{"formula": "Nb3Rh", "sg": "Pm-3n", "case": "-0.5% uniaxial strain along [110]", "xc": "r2SCAN", "density [g/cm³]": 9.307, "mean distance to the nearest neighbour [Å]": 2.645, "shortest distance from Nb to its first shell of neighbours [Å]": 2.571, "longest distance from Nb to its first shell of neighbours [Å]": 3.158, "mean transverse strain [%]": 0.167}
{"formula": "Nb2MoRu", "sg": "Fm-3m", "xc": "vdW-DF-C09", "volume [Å³/atom]": 15.9}
{"formula": "Mo2WB6 (molybdenum tungsten boride)", "sg": "R-3m", "xc": "vdW-DF3-opt1", "remark": "doubtful: the cells may differ in a second way, such as a distortion that only some of them made, so their differences needn't come from the stated change", "highest zone-centre vibration of the computed cell [cm⁻¹]": 893.1}
{"formula": "Na2YBiO4", "sg": "P2/m", "xc": "r2SCAN+D3(BJ)-ATM", "remark": "without LO-TO splitting", "highest zone-center phonon [cm-1]": 485}
{"formula": "Ti4ZnC2S", "sg": "P-6m2", "case": "with the lattice vectors of V4ZnC2S", "xc": "SG4", "density of states within about 0.2 eV of the Fermi level [states/eV per atom]": 0.523}
{"formula": "Ag2ScF5 (silver scandium fluoride)", "sg": "Immm", "xc": "r2SCAN", "remark": "without LO-TO splitting", "highest zone-center phonon [cm-1]": 523}
{"formula": "SnSi7 (tin silicide)", "sg": "P-4m2", "case": "(001) in-plane biaxial strain of -1.2%", "xc": "vdW-DF-C09", "calculated band gap [eV]": 0.15}
{"formula": "VAl3 intermetallic", "sg": "Pm-3m", "case": "at p = 12 GPa", "xc": "MACE-MPA-0 (machine-learned potential)", "remark": "without LO-TO splitting", "highest zone-center phonon [cm-1]": 390}
{"formula": "ZnIn2SnN4", "sg": "I-4", "xc": "PBEsol", "lowest optical phonon at the zone centre (negative if imaginary) [cm⁻¹]": 124.0, "lattice thermal conductivity across the c axis at 300 K [W/(m K)]": 49.11}
{"formula": "Ge5C", "sg": "P3m1", "xc": "HSE12s", "calculated band gap [eV]": 0.00}
{"formula": "K2MgGeSe2S2", "sg": "C2", "xc": "r2SCAN+rVV10", "volume [Å³/atom]": 24.9}
{"formula": "Ca3InPd4 intermetallic", "sg": "Im-3m", "xc": "LDA", "formation energy [eV/atom]": -0.71}
{"formula": "Sc4Bi2AsTe", "sg": "Cmmm", "xc": "r2SCAN", "formation energy [eV/atom]": -1.16}
{"formula": "Mg3Zn2Se2Te3", "sg": "R3m", "case": "+1% biaxial strain in the (10-10) plane", "xc": "PBEsol", "volume [Å³/atom]": 28.7}
{"formula": "Zr2Si (zirconium silicide)", "sg": "I4/mcm", "case": "(001) in-plane biaxial strain of +1.6%", "xc": "PET-OMat-S (machine-learned potential)", "energy relative to the unstrained cell [meV/atom]": 7.368, "mean in-plane stress, positive in tension [GPa]": 3.930}
{"formula": "CaRu2C2 (calcium ruthenium carbide)", "sg": "Fddd", "xc": "r2SCAN", "electron-phonon coupling constant λ": 0.231, "electrons' mean free path at 300 K [nm]": 11.15}
{"formula": "LaAg2Al2 intermetallic", "sg": "I4/mmm", "case": "+3% uniaxial deformation along [110]", "xc": "r2SCAN", "lowest optical phonon at the zone centre (negative if imaginary) [cm⁻¹]": 51.24}
{"formula": "CdZn2Se3 (cadmium zinc selenide)", "sg": "P3m1", "case": "at p = 3 GPa", "xc": "GLLB-SC", "calculated smallest direct gap [eV]": 1.769}
{"formula": "Ca2CuO2F2", "sg": "I4/mmm", "xc": "HSE06", "density of states within about 0.2 eV of the Fermi level [states/eV per atom]": 0.084}
{"formula": "LaScGa2 intermetallic", "sg": "Cmmm", "xc": "HSE06", "calculated band gap [eV]": 0.00}
{"formula": "Ba2Zn intermetallic", "sg": "Amm2", "xc": "PET-OMat-S (machine-learned potential)", "remark": "doubtful: it relaxed to a cell whose proportions differ from the given one's by over 8%", "lowest optical phonon at the zone centre (negative if imaginary) [cm⁻¹]": 48.04}
{"formula": "In2AlGaB2Sb6", "sg": "P1", "xc": "PBEsol", "shear modulus (Hill average) [GPa]": 32.85, "Young's modulus (Hill average) [GPa]": 83.03, "Poisson's ratio (Hill average)": 0.264, "Vickers hardness (empirical estimate) [GPa]": 4.960, "longitudinal speed of sound in a polycrystal [km/s]": 4.250, "transverse speed of sound in a polycrystal [km/s]": 2.407}
{"formula": "RuSn intermetallic", "sg": "Pm-3m", "xc": "PBEsol", "volume [Å³/atom]": 16.3}
{"formula": "Nb2FePtSn2 intermetallic", "sg": "I-42d", "case": "(100) in-plane biaxial strain of +3%", "xc": "PET-OMat-S (machine-learned potential)", "lowest optical phonon at the zone centre (negative if imaginary) [cm⁻¹]": 77.14}